Within r2SCAN, Mg3ZnO4 (I4/mmm) is found to have an electronic dielectric permittivity εel (r2SCAN meta-GGA) of 3.41.

Rb3(NO2)I2 (C2) was studied in r2SCAN, where its electronic dielectric permittivity εel (r2SCAN meta-GGA) equals 2.51.

Within r2SCAN, Pb2HgO2I2 (C2/m) is found to have an electronic dielectric permittivity εel (r2SCAN meta-GGA) of 6.39.

Within r2SCAN, YSbBr6 (R3) is found to have an electronic dielectric permittivity εel (r2SCAN meta-GGA) of 4.20.

Cs2Pb2O3 (R-3m) was studied in r2SCAN, where its electronic dielectric permittivity εel (r2SCAN meta-GGA) equals 4.48.

lead chlorobromide (PbBrCl) (Pnma) was studied in r2SCAN, where its electronic dielectric permittivity εel (r2SCAN meta-GGA) equals 5.22.

Within r2SCAN, delta-zinc dichloride is found to have an electronic dielectric permittivity εel (r2SCAN meta-GGA) of 2.98.

GeAsS (C2/m) was studied in r2SCAN, where its electronic dielectric permittivity εel (r2SCAN meta-GGA) equals 8.67.

Within r2SCAN, Ag2ZnTeI2 (Pmn21) is found to have an electronic dielectric permittivity εel (r2SCAN meta-GGA) of 5.70.

CsTaB2O6 (Cm) was studied in r2SCAN, where its electronic dielectric permittivity εel (r2SCAN meta-GGA) equals 3.23.

Ac2O2Te (Amm2) was studied in r2SCAN, where its electronic dielectric permittivity εel (r2SCAN meta-GGA) equals 5.14.

barium iodide (BaI2) (Pmn21) was studied in r2SCAN, where its electronic dielectric permittivity εel (r2SCAN meta-GGA) equals 3.51.